First-principles data

When TiI4 adsorbed on a full inhibitor layer of butanethiol (bound by BuSH → C4H9S* + ½ H2; 6.1 per nm²), less one molecule per cell, on clean Cu(111) (1.48 nm² surface unit cell, gas-phase pressure of 10 Pa) is calculated with transition-state theory on r2SCAN+rVV10 (remark: not checked against measurements; with estimated vibrations), the log₁₀ of the equilibrium fractional surface coverage of the undissociated molecule at 400 °C, reactions excluded is -7.5.

When tricarbonyl(trimethylenemethane)ruthenium adsorbed on a full inhibitor layer of aniline (bound by aniline → C6H6N* + ½ H2; 2.7 per nm²) on clean W(110) (1.48 nm² surface unit cell, gas-phase pressure of 10 Pa) is calculated with transition-state theory on r2SCAN+rVV10 (remark: not checked against measurements; with estimated vibrations), the log₁₀ of the equilibrium fractional surface coverage of the undissociated molecule at 250 °C, reactions excluded is -7.5.

We ran transition-state theory on r2SCAN+rVV10 on tetraisopropoxohafnium adsorbed on a full inhibitor layer of bis(dimethylamino)dimethylsilane (bound by SiMe2(NMe2)2 + H* → SiC4H12N* + C2H7N; 1.7 per nm²) on amorphous HfO2 film surface with an areal OH density of 6.7/nm² (1.19 nm² surface unit cell, gas-phase pressure of 10 Pa) (remark: not checked against measurements; crowded by its periodic images; one patch of a glass that a learned potential made; with estimated vibrations) and found that its log₁₀ of the equilibrium fractional surface coverage of the undissociated molecule at 250 °C, reactions excluded is -7.2.

When GaCl3 adsorbed on a full inhibitor layer of (dimethylamino)trimethylsilane (bound by SiMe3(NMe2) + H* → SiC3H9* + C2H7N; 2.8 per nm²) on amorphous SiO2 film surface with an areal OH density of 4.1/nm² (1.45 nm² surface unit cell, gas-phase pressure of 10 Pa) is calculated with transition-state theory on r2SCAN+rVV10 (remark: not checked against measurements; one patch of a glass that a learned potential made; the slab has a lower form; with estimated vibrations), the log₁₀ of the equilibrium fractional surface coverage of the undissociated molecule at 250 °C, reactions excluded is -7.1.

When bis(ethylcyclopentadienyl)ruthenium adsorbed on a full inhibitor layer of pentanenitrile (bound by BuCN → C5H8N* + ½ H2; 2.8 per nm²), less one molecule per cell, on bare TiN(100) (1.78 nm² cell, gas at 10 Pa) is calculated with transition-state theory on optB88-vdW//r2SCAN+rVV10 (remark: not checked against measurements; its electronic state is in doubt; with estimated vibrations), the log₁₀ of the equilibrium fractional surface coverage of the undissociated molecule at 250 °C, reactions excluded is -0.2.

We ran transition-state theory on r2SCAN+rVV10 on bis(cyclopentadienyl)dimethylhafnium adsorbed on a full inhibitor layer of acetic acid (bound by AcOH → C2H3O2* + ½ H2; 7.6 per nm²) on clean Ru(0001) (1.57 nm² surface unit cell, gas-phase pressure of 10 Pa) (remark: not checked against measurements; with estimated vibrations) and found that its log₁₀ of the equilibrium fractional surface coverage of the undissociated molecule at 250 °C, reactions excluded is -10.2.

We ran transition-state theory on r2SCAN+rVV10 on bis(ethylcyclopentadienyl)ruthenium adsorbed on a full inhibitor layer of aniline (bound by aniline → C6H6N* + H*; 2.7 per nm²) on unpassivated a-Al2O3 slab without adsorbates (1.11 nm² surface unit cell, gas-phase pressure of 10 Pa) (remark: not checked against measurements; one patch of a glass that a learned potential made; with estimated vibrations) and found that its log₁₀ of the equilibrium fractional surface coverage of the undissociated molecule at 250 °C, reactions excluded is -2.6.

We ran transition-state theory on r2SCAN+rVV10 on MoCl5 adsorbed on silicon (100)-(2×1) surface in which every dimer carries one NH2 group and one hydrogen atom (NH2 always on the same side of the row) (1.18 nm² surface unit cell, gas-phase pressure of 10 Pa) (remark: not checked against measurements; includes a rearrangement of the surface; the adsorbed molecule has a nearly broken bond) and found that its log₁₀ of the equilibrium fractional surface coverage of the undissociated molecule at 250 °C, reactions excluded is 0.0.

We ran transition-state theory on HSE06-D3(BJ)//r2SCAN+rVV10 on bis(acetylacetonato)dicarbonylruthenium adsorbed on amorphous Si3N4 with 4.3 NH2 and 4.3 NH per nm² (2.33 nm² cell, gas at 10 Pa) (remark: not checked against measurements; one patch of a glass that a learned potential made; the slab has a lower form) and found that its log₁₀ of the equilibrium fractional surface coverage of the undissociated molecule at 250 °C, reactions excluded is -5.4.

When MoO2Cl2 adsorbed on a full inhibitor layer of acetic acid (bound by AcOH + OH* → C2H3O2* + H2O; 4.1 per nm²), less one molecule per cell, on amorphous MoO3 with 4.1 OH per nm² (a model of molybdenum's native oxide) (1.46 nm² cell, gas at 10 Pa) is calculated with transition-state theory on ωB97M-V//r2SCAN+rVV10 (remark: not checked against measurements; a structure isn't fully relaxed; one patch of a glass that a learned potential made; the reference layer relaxed to a lower form; with estimated vibrations), the log₁₀ of the equilibrium fractional surface coverage of the undissociated molecule at 400 °C, reactions excluded is -9.4.